Calculated properties

When gaseous RuO2(OH)2 (name: dihydroxodioxoruthenium) is calculated with ωB97M-V//ωB97X-D3(BJ), the Ru 4d contribution to the orbital from which the electron is removed in vertical ionisation is 55 %, the O 2p contribution to the orbital from which the electron is removed in vertical ionisation is 39 % and the RMS radius of the orbital vacated by vertical ionization is 1.4 Å.

When gaseous Ru(C4H6)(CO) (name: (butadiene)(carbonyl)ruthenium) is calculated with ωB97M-V//ωB97X-D3(BJ), the Ru 4d contribution to the orbital from which the electron is removed in vertical ionisation is 92 % and the RMS radius of the orbital vacated by vertical ionization is 1.2 Å.

We ran ωB97M-V//ωB97X-D3(BJ) on gaseous RuF(CO)3 (name: tricarbonylfluororuthenium) and found that its Ru 4d contribution to the orbital from which the electron is removed in vertical ionisation is 66 %, its F 2p contribution to the orbital from which the electron is removed in vertical ionisation is 14 %, its O 2p contribution to the orbital from which the electron is removed in vertical ionisation is 10 %, its C 2p contribution to the orbital from which the electron is removed in vertical ionisation is 7 % and its RMS radius of the orbital vacated by vertical ionization is 1.5 Å.

When gaseous Ru(cod)(CO) (name: carbonyl(1,5-cyclooctadiene)ruthenium) is calculated with ωB97M-V//ωB97X-D3(BJ), the Ru 4d contribution to the orbital from which the electron is removed in vertical ionisation is 84 %, the C 2p contribution to the orbital from which the electron is removed in vertical ionisation is 9 % and the RMS radius of the orbital vacated by vertical ionization is 1.3 Å.

When gaseous Ru(CO)(PF3) (name: carbonyl(trifluorophosphine)ruthenium) is calculated with ωB97M-V//ωB97X-D3(BJ) (remark: a ground state's spin is unsure), the Ru 4d contribution to the orbital from which the electron is removed in vertical ionisation is 82 %, the Ru 5s contribution to the orbital from which the electron is removed in vertical ionisation is 12 % and the RMS radius of the orbital vacated by vertical ionization is 1.3 Å.

We ran ωB97M-V//ωB97X-D3(BJ) on gaseous RuCl2(NH2) (name: amidodichlororuthenium) and found that its Ru 4d contribution to the orbital from which the electron is removed in vertical ionisation is 69 %, its Cl 3p contribution to the orbital from which the electron is removed in vertical ionisation is 30 % and its RMS radius of the orbital vacated by vertical ionization is 1.6 Å.

We ran ωB97M-V//ωB97X-D3(BJ) on gaseous RuMe(CO)2 (name: dicarbonyl(methyl)ruthenium) and found that its Ru 4d contribution to the orbital from which the electron is removed in vertical ionisation is 83 %, its O 2p contribution to the orbital from which the electron is removed in vertical ionisation is 7 %, its C 2p contribution to the orbital from which the electron is removed in vertical ionisation is 7 % and its RMS radius of the orbital vacated by vertical ionization is 1.4 Å.

When gaseous RuCpCl (name: chloro(cyclopentadienyl)ruthenium) is calculated with ωB97M-V//ωB97X-D3(BJ), the Ru 4d contribution to the orbital from which the electron is removed in vertical ionisation is 69 %, the Cl 3p contribution to the orbital from which the electron is removed in vertical ionisation is 15 %, the Ru 5s contribution to the orbital from which the electron is removed in vertical ionisation is 10 % and the RMS radius of the orbital vacated by vertical ionization is 1.5 Å.

We ran ωB97M-V//ωB97X-D3(BJ) on gaseous RuEt(CO)2 (name: dicarbonyl(ethyl)ruthenium) and found that its Ru 4d contribution to the orbital from which the electron is removed in vertical ionisation is 84 %, its O 2p contribution to the orbital from which the electron is removed in vertical ionisation is 7 %, its C 2p contribution to the orbital from which the electron is removed in vertical ionisation is 6 % and its RMS radius of the orbital vacated by vertical ionization is 1.4 Å.

When gaseous Ru(CO)4 (name: tetracarbonylruthenium) is calculated with ωB97M-V//ωB97X-D3(BJ), the Ru 4d contribution to the orbital from which the electron is removed in vertical ionisation is 78 %, the Ru 5s contribution to the orbital from which the electron is removed in vertical ionisation is 8 %, the C 2p contribution to the orbital from which the electron is removed in vertical ionisation is 6 %, the O 2p contribution to the orbital from which the electron is removed in vertical ionisation is 6 % and the RMS radius of the orbital vacated by vertical ionization is 1.4 Å.